Computed values

orthorhombic IrBiS in Pca2$_{1}$, orthorhombic by PBEsol -> v$_{t}$ (polycrystal) 2.540 km s⁻¹, Debye characteristic temperature from elastic data 313.6 K